r²SCAN gives Sr3Zn4 in Immm an energy of formation of -0.2 eV per atom.
G0W0@r2SCAN gives MgHg2Te3 in Cc an electrons' onset of fast impact ionisation by G0W0 of 5.58 eV, a computed band gap by G0W0, as the ionisation rates use it of 1.21 eV, a holes' onset of fast impact ionisation by G0W0 of 3.6 eV and a lifetime of electrons 15 eV above the conduction bottom by G0W0 of 0.54 fs.
r²SCAN predicts that the barium neptunium oxide Ba₆NpO₈ in Fm3̄m, No. 225 has an energy of formation of -3.0 eV per atom.
r2SCAN+D4 gives Bi₂Ge₂Se₅ in P3̄m1, No. 164 a net moment of 0.0 μB per atom.
an optimally tuned hybrid with spin-orbit coupling predicts that the strontium zinc arsenide Sr₂Zn₂As₃ in C2/m, No. 12 has a computed band gap of 0.7 eV.
r2SCAN+rVV10 predicts that SrSc2O2 in I4/mmm has a density of 2.99 g/cm³, an energy above competing phases of 160 meV/atom, a cohesive energy of 5.67 eV/atom and a states at Fermi level of 0.43 per eV per atom.
r²SCAN gives CaAgSn intermetallic in Pnma, No. 62 a shear modulus of 30 GPa and a Young's modulus of 76 GPa.
r²SCAN gives ZnSiAsP in Cc, No. 9 a density of 4.11 g/cm³, an energy above competing phases of 4 meV/atom and a cohesive energy of 3.44 eV/atom.
r²SCAN gives a (010)-oriented surface of AlO(OH) in Pmn2₁, No. 31 an ionization potential of 5.2 eV.
r2SCAN+rVV10 predicts that CdSiBi₂(112) in I4̄2d, No. 122 has a surface energy of 0.5 J/m².
r²SCAN gives the dysprosium niobium oxide DyNbO₄ in I4₁/amd, No. 141 (remark: 4f moments left out) a net moment of 0.0 μB per atom.
r²SCAN gives Ti₃Nb₃Sn₂ intermetallic in R32, No. 155 an energy of formation of -0.3 eV per atom.
strained cells' stresses (r2SCAN) gives the silver magnesium aluminum selenide AgMg₂AlSe₄ in I4̄2m, No. 121 a longitudinal modulus, as AMSET was given it of 77 GPa.
G0W0@HSE06 predicts that KNa2Sb in Fm-3m (start: HSE06) has a least direct gap by G0W0 from HSE06 of 2.05 eV and an excess of the least direct gap over the band gap by G0W0 from HSE06 of 0.00 eV. When it is measured, the band gap is 1.0 eV (cubic, p-type photocathode).
HSE predicts that the barium indium telluride BaIn₄Te₇ in Pc, No. 7 has a computed least direct gap of 1.82 eV.
r²SCAN gives Ag5Cr2F12 in P-1 a density of 5.39 g/cm³, an energy above competing phases of 3 meV/atom, a cohesive energy of 3.71 eV/atom and a states at Fermi level of 0.33 per eV per atom.
r²SCAN predicts that monoclinic LaPt₂Ge₂ in P2₁/c, No. 14 has a rise of the highest Raman-active line for 1% of linear compression of 13.29 cm⁻¹.
r²SCAN gives CaLa₂Bi₂ intermetallic in P4/mbm, No. 127 a shear modulus of 31 GPa and a Young's modulus of 77 GPa.
r²SCAN predicts that Th3N4 in R-3m has an electronic permittivity by r2SCAN of 8.05.
r²SCAN predicts that zircon ThGeO₄ has an electronic permittivity by r2SCAN of 3.73.
r2SCAN with the coupling to phonons gives Sc₄BS₃ in R3̄m, No. 166 (spin-orbit: if heavy) a Sommerfeld coefficient γ in r2SCAN, with any correction for spin-orbit coupling of 35.59 mJ/(mol K²).
HSE06, on the structure from r2SCAN predicts that CaAs₂O₆ in P3̄1m, No. 162 has an electronic permittivity in HSE06 of 3.24.
AMSET without the carriers' screening of phonons (r2SCAN's bands fitted to HSE06's, with spin-orbit coupling) gives MgAl₂GeN₄ in I4̄2m, No. 121 a mobility of holes at 300 K by AMSET of 34 cm²/(V s), a peak power factor with holes at 300 K by AMSET of 24.7 μW/(cm K²), a Seebeck coefficient with 10¹⁹ holes per cm³ at 300 K by AMSET of 505 μV/K, a peak figure of merit with holes at 300 K for an assumed lattice of 0.56, a mobility of holes at 300 K by AMSET along the second-best axis of 34 cm²/(V s) and a rate at which polar phonons scatter holes in the pure crystal at 300 K of 12.8 per ps.
r²SCAN gives ordered Ba₀.₇₅Ca₀.₂₅O in R3̄c, No. 167 a volume of 20 Å³ per atom.